GGA-PBEsol run on Ti2VAu (space group P42/mmc) finished: compression modulus = 172 GPa